Computed values

## CaWN3 (C2/m)
r²SCAN results
energy spacing of the two uppermost valence bands: 0.45 eV

## orthorhombic Ba4AuZn3 (Pmm2)
r²SCAN results
reflectance (λ = 450 nm): 47 %
reflectance (λ = 550 nm): 58 %
reflectance (λ = 633 nm): 64 %
reflectance (λ = 650 nm): 64 %